compound & symmetry & case & functional & remark & result \\
\hline
diamond cubic silicon & Fd-3m, no. 227 & substitutional Bi impurity, spin-polarized, total moment 0 μB at charge state +1 and 1 μB at charge state 0 & HISS & depends on the cell's size & ΔQ (+1/0) 0.24 amu^½ Å; peak atomic displacement for the +1/0 charge-state pair 0.02 Å \\
4H-silicon carbide & P63mc, no. 186 & Cl incorporated on the C sublattice, at a hexagonal (h) C lattice site, total spin moment 0 μB in the +3 charge state and 1 μB in the +2 charge state, a metastable rather than ground state in the +3 charge state & r²SCAN & - & ΔQ (+3/+2) 1.35 amu^½ Å; peak atomic displacement for the +3/+2 charge-state pair 0.23 Å \\
beta-silicon nitride & - & Ta incorporated on the Si sublattice, spin-polarized, total moment 1 μB at charge state -2 and 0 μB at charge state -3 & DD-r2SCAN & - & ΔQ (-2/-3) 6.34 amu^½ Å; peak atomic displacement for the -2/-3 charge-state pair 0.82 Å \\
wurtzite gallium nitride & P63mc, no. 186 & Ti interstitial, spin-polarized, total moment 0 μB at charge state +4 and 1 μB at charge state +3 & HISS & an unsure charge correction & ΔQ (+4/+3) 1.80 amu^½ Å; peak atomic displacement for the +4/+3 charge-state pair 0.14 Å \\
baddeleyite-type hafnium oxide & - & Se incorporated on the O sublattice, O sublattice position coordinated by 3 Hf atoms, mean separation 2.08 Å, total spin magnetization 0 μB (charge state +4), 1 μB (charge state +3), metastable state of the +4 defect & HSE & it has rearranged away from the named sites; one charge is never the lowest (negative U) & ΔQ (+4/+3) 4.69 amu^½ Å; peak atomic displacement for the +4/+3 charge-state pair 0.48 Å \\
beta-Ga2O3 & C2/m & As on O's site, on the O site with 3 Ga neighbours at a mean 1.91 Å, net spin 1 μB at charge +2 and 0 μB at charge +1, in a metastable form at charge +1 & DD-r2SCAN & one charge is never the lowest (negative U) & ΔQ (+2/+1) 3.12 amu^½ Å; peak atomic displacement for the +2/+1 charge-state pair 0.17 Å \\
IGZO (InGaZnO4) & P2/m, no. 10 & interstitial O next to a H interstitial, cation-ordered structure, total magnetic moment 1 μB for q = 0 and 0 μB for q = -1 & r²SCAN & one charge is never the lowest (negative U) & ΔQ (0/-1) 5.99 amu^½ Å; peak atomic displacement for the 0/-1 charge-state pair 0.49 Å \\
an O vacancy near the interface of Al2O3 on Ge(001) & - & 3.4 Å into the amorphous Al2O3 from interface 2, the lower (001) face of Ge against Al2O3, at a site bonded to 3 Al & HSE & one site in one model; one charge is only metastable; a nearby site is lower; a lower state of another sort isn't counted; includes a wider rearrangement of the stack; not converged with the cell's size; a lower structure may be missing; this method missed its lab check; includes rebonding & ΔQ (+2/0) 9.6 amu^½ Å \\
ZB indium phosphide & - & Ir incorporated on the In sublattice, spin-polarized, total moment 2 μB at charge state 0 and 3 μB at charge state -1 & HISS & the spin is unsure & ΔQ (0/-1) 2.44 amu^½ Å; peak atomic displacement for the 0/-1 charge-state pair 0.12 Å \\
diamond-cubic Ge & Fd-3m & Ag on Ge's site, net spin 1 μB at charge -2 and 0 μB at charge -3 & HISS & - & ΔQ (-2/-3) 2.47 amu^½ Å; peak atomic displacement for the -2/-3 charge-state pair 0.09 Å \\
wurtzite aluminum nitride & - & Hg incorporated on the Al sublattice, spin-polarized, total moment 2 μB at charge state +1 and 1 μB at charge state 0 & DD-r2SCAN & - & ΔQ (+1/0) 2.45 amu^½ Å; peak atomic displacement for the +1/0 charge-state pair 0.16 Å \\
alpha-alumina & R-3c, no. 167 & Br incorporated on the O sublattice, spin state with total moment 1 μB for defect charge +4 and 2 μB for defect charge +3, metastable form of the defect at charge +3 & DD-r2SCAN & it has rearranged away from the named sites; one charge is never the lowest (negative U); the spin is unsure; an unsure charge correction & ΔQ (+4/+3) 4.40 amu^½ Å; peak atomic displacement for the +4/+3 charge-state pair 0.46 Å \\
monoclinic zirconia & P21/c, no. 14 & H interstitial, spin-polarized, total moment 0 μB at charge state +1 and 1 μB at charge state 0 & DD-r2SCAN & one charge is never the lowest (negative U) & ΔQ (+1/0) 1.72 amu^½ Å; peak atomic displacement for the +1/0 charge-state pair 0.19 Å \\
hexagonal La2O3 & P-3m1 & Mn on La's site, net spin 4 μB at charge 0 and 5 μB at charge -1 & DD-r2SCAN & - & ΔQ (0/-1) 8.82 amu^½ Å; peak atomic displacement for the 0/-1 charge-state pair 0.81 Å \\
bixbyite In2O3 & Ia-3 & P on O's site, net spin 1 μB at charge +2 and 0 μB at charge +1 & HSE & it has rearranged away from the named sites; one charge is never the lowest (negative U) & ΔQ (+2/+1) 2.56 amu^½ Å; peak atomic displacement for the +2/+1 charge-state pair 0.12 Å \\
low quartz (silica) & - & H interstitial next to Mg incorporated on the Si sublattice, spin state with total moment 0 μB for defect charge +1 and 1 μB for defect charge 0, metastable form of the defect at charge 0 & HISS & it has rearranged away from the named sites & ΔQ (+1/0) 10.03 amu^½ Å; peak atomic displacement for the +1/0 charge-state pair 1.09 Å \\